[r2SCAN molecular dynamics] Al2O3, PKA on the O sublattice, corundum phase, site bonded to 4 aluminum atoms, 190-atom box at 0 K, knock-on in the [1 -0.64 -0.36 -0.5] direction, 54° from head-on with a bonded neighbor, initial line of flight missing the oxygen atom 2.6 Å ahead by 0.7 Å (remark: this method missed its lab check in oxides; from the kinematics of one head-on collision with a free atom): minimum incident H ion energy to transfer the threshold displacement energy (any surviving defect) = 139 eV, minimum incident He ion energy to transfer the threshold displacement energy (any surviving defect) = 48.6 eV, minimum incident B ion energy to transfer the threshold displacement energy (any surviving defect) = 32.3 eV, minimum incident F ion energy to transfer the threshold displacement energy (any surviving defect) = 31.3 eV, minimum incident Ar ion energy to transfer the threshold displacement energy (any surviving defect) = 38.1 eV, minimum incident As ion energy to transfer the threshold displacement energy (any surviving defect) = 53.6 eV
[a mean-field microkinetic model on r2SCAN+rVV10//rev-vdW-DF2 (worse than guessing on published processes)] thermal atomic layer deposition of iridium on the Ir(111) surface from IrCp(C2H4)2 followed by H2O2, doses: 10 Pa for 2 s then 100 Pa for 10 s, with 5 s purges (remark: this model missed its lab check; the model has no sink for the precursor's carbon, so any that stays limits growth; no growth of Ir, with solid IrO2 favoured; that may be false, as this functional puts deposition too far uphill): net Ir growth per cycle at 200 °C = 0.00 atoms/nm²
[harmonic transition-state theory on r2SCAN+rVV10//rev-vdW-DF2] BOC(CH3)(CHC(CH3)(O))_ad → acac_ad + B_ad on ruthenium (10-11), acac: acetylacetonate (remark: the same calculation in rev-vdW-DF2 missed its lab check on barriers; the barrier may be too low, as DFT didn't follow the whole path): decadic logarithm of the forward rate coefficient in s⁻¹ at 200 °C = 2.6, decadic logarithm of the forward rate coefficient in s⁻¹ at 300 °C = 4.4, decadic logarithm of the forward rate coefficient in s⁻¹ at 400 °C = 5.6, log10 of the backward rate constant in site⁻¹ s⁻¹ at 300 °C and unit coverages = 2.2
[DFT-HSE06] alpha-quartz SiO2 (space group P3221), Te on O's site, net spin 2 μB at charge +2 and 1 μB at charge +1, in a metastable form at charge +2 (remark: such values missed their lab check): Franck–Condon energy EFC in final charge state +2, from the ground-state geometry of initial charge state +1 = 2.25 eV, Franck–Condon energy EFC in final charge state +1, from the ground-state geometry of initial charge state +2 = 1.69 eV
[rev-vdW-DF2] AlHCl(a) → AlH(a) + Cl(a) on the Al-terminated (100) face of RuAl (remark: this method missed its lab check): ETS − EIS, with the adsorbed reactant as initial state = 0.48 eV
[PBE0-D3(BJ)/SMD//B3LYP-D4] the aqueous cleavage of the Si-O bond of Si(OSiH3)3-OH (a cluster model of SiO2) by HF with H3PO4, 3 further explicit waters, etchant at 1 mol/L, its parts already together, associative path (remark: this method missed its lab check): ΔG(separated reactants → reactant complex) at 25 °C = 12.9 kJ mol⁻¹, Gibbs free energy of the first transition state (Si-F bond formation and H transfer) relative to the separated reactants at 25 °C = 58.7 kJ mol⁻¹, free energy of intermediate 1 (adduct) at 25 °C with respect to the separated reactants = 50.0 kJ mol⁻¹, ΔG(separated reactants → adduct Int2) at 25 °C = 43.9 kJ mol⁻¹, ΔG(separated reactants → adduct IM3) at 25 °C = 41.0 kJ mol⁻¹, ΔG‡ of TS4 (Si–O bond scission) measured from the separated reactants at 25 °C = 45.3 kJ mol⁻¹
[RPBE//rev-vdW-DF2] net deposition reaction Ti(C6H6)2 (g) + 2 SiH4 (g) -> TiSi2 (s) + 2 C6H6 (g) + 4 H2 (g) (remark: this method missed its lab check, putting depositions too far uphill): electronic reaction energy ΔEr = -2.01 eV, reaction free energy at 200 °C with each gas at 1 bar = -3.69 eV, reaction free energy at 300 °C with each gas at 1 bar = -4.01 eV, reaction free energy at 400 °C with each gas at 1 bar = -4.35 eV
[PBE0-D3(BJ)//ωB97X-D3(BJ)] the gas-phase dissociation InMe2(OCH2CF3) → InMe2 + OCH2CF3 (remark: not checked against measurements): bond strength (BDE, 0 K) = 3.50 eV
[HSE06 ΔSCF on HSE06+D3(BJ) geometries] non-crystalline HfO2 on top of a single WSe2 monolayer, W atom (bonded to 5 Se at 2.47 to 2.55 Å; 2.6 Å from the defect's centre; 3.0 Å into the monolayer WSe2 from the interface) at a Se vacancy (charge -2; 1.6 Å into the monolayer WSe2 from the interface) in a stack (remark: atoms' shifts narrowly missed their lab check; one small model of the interface): W 4f chemical shift relative to the same atom in the absence of the defect = -1.40 eV
[harmonic transition-state theory on RPBE//rev-vdW-DF2] dissociation of Al(CH3CH(CH2)CH3)3Cl* into Al(CH3CH(CH2)CH3)2Cl* and CH3CH(CH2)CH3* on Al/Ir-terminated IrAl(110) (remark: an adsorbate has partly split; the path may not begin at the reactant's pose; DFT didn't follow the whole path): log10 of the backward rate constant in site⁻¹ s⁻¹ at 300 °C and unit coverages = 0.9
[optB88-vdW//rev-vdW-DF2] step WO(OH)Cl2* + H* → WOCl2* + H2O* on the Si-terminated (112) facet of the tetragonal phase of WSi2 (remark: the same calculation in rev-vdW-DF2 missed its lab check; the surface itself rearranges; the saddle is only one stage's, and another may be higher; DFT didn't follow the whole path): Ea relative to separately adsorbed reactants = 2.14 eV
[LDA on r2SCAN geometries] CdS (space group F-43m), slip by 1/2[1-10] on (111), in the glide set (remark: not checked against measurements): unstable stacking-fault energy, also relaxed sideways = 702 mJ/m²